First-principles data

We ran transition-state theory on r2SCAN+rVV10 on the reaction O-H* + Ru(EtCp)2 → O-Ru(EtCp)* + EtCpH (Ru(EtCp)2 = bis(ethylcyclopentadienyl)ruthenium) at a full inhibitor layer of CF3COOH (bound by CF3COOH + OH* → C2O2F3* + H2O; 3.4 per nm²) on amorphous SiO2 with 4.1 OH per nm² (1.45 nm² cell, gas at 10 Pa) (remark: not checked against measurements; a higher saddle may lie on the way; crowded by its periodic images; from a constrained structure, not a true saddle; one patch of a glass that a learned potential made; the separated products may be too high; the slab has a lower form; with estimated vibrations) and found that its base-10 logarithm of the per-site net rate in s⁻¹ at 150 °C, assuming no competing reactions is -35.8, its base-10 logarithm of the per-site net rate in s⁻¹ at 250 °C, assuming no competing reactions is -29.6 and its base-10 logarithm of the per-site net rate in s⁻¹ at 350 °C, assuming no competing reactions is -25.4.